Simulation summary

TPSS gives Sc5Al3N8 (Pm) a hole effective mass mh* harmonically averaged over directions of 0.436 mₑ.
r²SCAN+rVV10 predicts that Ba3Sn2TiO9 (P4/mmm) (+1.6% biaxial strain in the (100) plane) has a hole effective mass mh* harmonically averaged over directions of 1.796 mₑ.
PBE gives Ca2SnTeO6 (C2/m) (+1% biaxial strain in the (001) plane) (remark: doubtful) a hole effective mass mh* harmonically averaged over directions of 1.103 mₑ.
PBE+D3(BJ)+U predicts that CuCd2GaS4 (I-42m) has a hole effective mass mh* harmonically averaged over directions of 0.352 mₑ.
PBE predicts that CsGeI3 (cesium germanium triiodide) (P4/mbm) (on the lattice of CsSnI3) has a hole effective mass mh* harmonically averaged over directions of 0.132 mₑ.
PBEsol predicts that Ta2O5 (tantala) (Pmmn) (+2.25% biaxial strain in the (001) plane) has a hole effective mass mh* harmonically averaged over directions of 2.249 mₑ, a ΔE vs. the undeformed cell of 23.12 meV/atom and an average in-plane normal stress (+ tensile, − compressive) of 11.69 GPa.
PBE gives B2NP (R3m) a hole effective mass mh* harmonically averaged over directions of 0.303 mₑ.
revPBE gives ScAlO3 (R3c) a hole effective mass mh* harmonically averaged over directions of 1.101 mₑ.
LDA gives h-boron nitride (P6_3/mmc) (+1% biaxial strain in the (0001) plane) (remark: doubtful) a hole effective mass mh* harmonically averaged over directions of 0.911 mₑ.
LDA gives Y2TaNbO8 (P2) (at 12 GPa) a hole effective mass mh* harmonically averaged over directions of 1.843 mₑ.
PBEsol gives corundum-type chromium(III) oxide (remark: doubtful) a hole effective mass mh* harmonically averaged over directions of 2.401 mₑ.
PBE gives Sc7InN8 (P2/m) (+3% biaxial strain in the (001) plane) (remark: doubtful: the gap is so narrow that the bands may be inverted) a hole effective mass mh* harmonically averaged over directions of 0.416 mₑ.
PBE gives GaPO4 (I-4) (remark: doubtful) a hole effective mass mh* harmonically averaged over directions of 5.046 mₑ.
PBEsol predicts that BaSrHf2O6 (Imm2) (at 20 GPa) has a hole effective mass mh* harmonically averaged over directions of 0.737 mₑ.
mBJ gives La2SiGeO7 (Cm) (remark: doubtful) a hole effective mass mh* harmonically averaged over directions of 4.629 mₑ.
PBEsol gives ZnHfO3 (R3c) (+2% biaxial strain in the (11-20) plane) a hole effective mass mh* harmonically averaged over directions of 1.964 mₑ.